First-principles data

Crystal, Space group, Case, Functional, Remark, Result, measured
trigonal Mg5ZnO6, P31m, under biaxial strain of +3% in the (10-10) plane, GGA-PBEsol, -, theoretical minimum direct energy gap 2.720 eV, -
FeCoB2, Pmn21, -, GGA-PBE, -, longest Co–X distance (X = first-shell neighbor) 2.132 Å, -
B2 MgPd, -, -, GGA-PBEsol, -, DOS within ~0.2 eV of EF 0.427 states/eV per atom, -
Be2SnSe6O, -, ultrathin sheet, PBEsol+D3(BJ), doubtful: it includes the strain energy of another functional's geometry, ΔEf -0.12 eV/atom, -
orthorhombic ordered AlP0.25As0.5Sb0.25, Pmm2, -, PET-MAD-S 1.6+D3(BJ) (machine-learned potential), -, atomic volume 23.4 A^3/atom, -
Hf3ZrO8, P-4m2, +1% uniaxial strain along [100], GGA-PBE, -, c lattice constant 10.48 Å; mass density 9.210 g/cm^3; average nearest-neighbour interatomic distance 2.067 Å; minimum first-shell distance around Zr 2.069 Å; longest Zr–X distance (X = first-shell neighbor) 2.085 Å; average strain perpendicular to the loading direction -0.336 %, -
cerussite (PbCO3), Pnma, +2% biaxial strain in the (001) plane, MACE-MPA-0 (machine-learned potential), -, total energy per atom referenced to zero strain 1.938 meV atom⁻¹; mean in-plane stress σ∥ (positive = tensile) 0.994 GPa, -
tetragonal ordered Ga0.5Al0.5P, P-4m2, under biaxial strain of +2% in the (001) plane, PET-OMAD-S (machine-learned potential), -, atomic volume 20.7 A^3/atom, -
Be3GaPBi2, P-6m2, on the lattice of Be3InPBi2, GGA-PBE, -, DOS within ~0.2 eV of EF 0.377 states/eV per atom, -
tetragonal ordered Li0.8Na0.2F, I4/mmm, -, GGA-PBE, doubtful: it includes the strain energy of another functional's geometry, ΔEf -2.86 eV/atom, -
wurtzite cadmium(II) selenide, P63mc, -, HSE, -, theoretical E_gap 1.16 eV, band gap 1.7 eV (bulk)
GeAsSe, -, "sheet, +2% biaxial strain in its plane", HSE06+D3(BJ), -, ionization potential 6.25 eV, -